optB88-vdW//rev-vdW-DF2 gives the reaction Al(N(CH3)2)2* + NiCl2* → Al(N(CH3)2)2Cl* + NiCl* on Al/Ni-terminated NiAl(110) (remark: this method puts whole depositions too far uphill) a reaction energy at infinite separation of the adsorbed species of -0.71 eV.

binary-encounter-Bethe (BEB) theory on Hartree-Fock orbitals with an ωB97M-V threshold predicts that gaseous VH (name: vanadium monohydride) (remark: not checked against measurements; Hartree-Fock's electronic state may differ from DFT's) has a maximum of the total ionization cross section σ_ion(E) for electron collisions of 5.09 Å² and an electron energy E_max at peak ionization cross section of 49 eV.

HSE06 on r2SCAN geometries gives a Ga atom (bonded to 4 O at 1.81 to 1.92 Å) in amorphous InGaZnO_x (In/Ga/Zn molar ratio 1/4/1) (melt-quench model no. 2, without defects) (remark: such values missed their lab check; a learned potential made the glass) a ⁷¹Ga quadrupolar coupling constant C_Q of 20.4 MHz.

r2SCAN+rVV10//rev-vdW-DF2 predicts that the reaction CHNH* → CH* + NH* on Si-terminated NbSi2(10-12) (remark: the same calculation in rev-vdW-DF2 missed its lab check) has a forward activation barrier from the adsorbed reactant of 0.65 eV.

B2GP-PLYP-D3(BJ)//ωB97X-D3(BJ) predicts that the gas-phase bond fission of VO2Cl yielding VO2 + Cl (remark: not checked against measurements) has an energy required to break the bond at T = 0 K of 4.82 eV.

RPBE//r2SCAN+rVV10 predicts that the reaction Hf(hfac)2* + 2 Cl* → Hf vacancy + HfCl2(hfac)2(g) at a top Hf atom (originally bonded to 4 O and 3 Cl) on m-HfO2(-111) chlorinated to 9.2 Cl per nm² (1.31 nm² surface cell) (remark: not checked against measurements; includes the strain of a crowded layer; may include a rearrangement of the surface) has an E_des of the etch product of -1.81 eV.

r2SCAN+rVV10 predicts that H2 adsorbed on methylated amorphous SiO2 (a model of SiOCH), with 2.8 Si-CH3 and 1.4 OH per nm², carrying the product of C-H* + RuO4 → C-(RuO4·H)* (1.45 nm² supercell) (remark: one patch of a glass that a learned potential made; the slab may have a lower form) has a change in the surface-normal dipole moment per cell on adsorption, positive if its positive end is on the vacuum side of -0.01 e Å, a ZPE correction to the adsorption energy of 0.06 eV and a molar entropy of adsorption (harmonic) at 250 °C and 1 bar of -80 J/(mol K).

optB88-vdW//r2SCAN+rVV10 gives the reaction [C4H9O3P]H* + MoCl5 → [C4H9O3P]MoCl4* + HCl at a full inhibitor layer of butylphosphonic acid (bound by BuPO3H2 + OH* → PC4H10O3* + H2O; 5.6 per nm²) on Cu2O(100) with 5.6 bridging OH per nm² (a model of copper's native oxide) (1.43 nm² cell) (remark: not checked against measurements; from a constrained structure, not a true saddle; the adsorbed precursor is ionized, so this holds only at about one per cell) a barrier height measured from the adsorbed state of 5.23 eV.

vdW-DF2 predicts that HCl on the bare aluminum (111) surface (coverage 0.91 per nm², reacted: split into Cl (on Al) and H (on Al), 1 Cl-H bond opened) (remark: the same calculation in r2SCAN+rVV10 missed its lab check; other products may be lower) has an E_ads for reactive adsorption from the gas phase (negative if exothermic) of -1.46 eV.

r2SCAN with HSE06 band edges predicts that a W-for-Ta substitution in ferroelectric lithium metatantalate in R3c, No. 161 (remark: spin-orbit coupling matters here, and is left out; less sure for a partly filled d or f shell; the host's gap is unsure) has a (+/0) defect level above the top of the valence band of 4.20 eV and a (+/0) defect level below the bottom of the conduction band of 1.24 eV.

r2SCAN-D4//ωB97X-D3(BJ) gives the product complex of the gas-phase silylation Cu(dmap)2 + SiH4 → Cu(SiH3)(dmap) + Hdmap (doublet; Hdmap: 1-dimethylamino-2-propanol, dmap: 1-dimethylamino-2-propoxide) (remark: not checked against measurements) an enthalpy minus the summed enthalpies of the isolated reactants, all at 298 K of 21.3 kJ mol⁻¹.

r2SCAN with HSE06 band edges predicts that a Bi-for-In substitution in IGZO in R3m, No. 160 (remark: a further charge may be stable) has a most positive thermodynamically stable charge state of 2 e and a lowest stable charge state of 0.00 e.